Calculated properties

| Compound | Space group | Method | Average DOS within approximately ±0.4 eV of the Fermi level [states/eV per atom] | G_VRH [GPa] | VRH-averaged elastic modulus E [GPa] | Poisson's ratio νH in the Hill approximation | Longitudinal wave velocity of the polycrystalline aggregate [km s⁻¹] | Polycrystalline transverse sound velocity [km s⁻¹] |
|---|---|---|---|---|---|---|---|---|
| Hf₂ZrNi₄Ge₂Si₂ | Immm | GGA-PBEsol | 0.375 | 112.3 | 279.3 | 0.243 | 5.916 | 3.447 |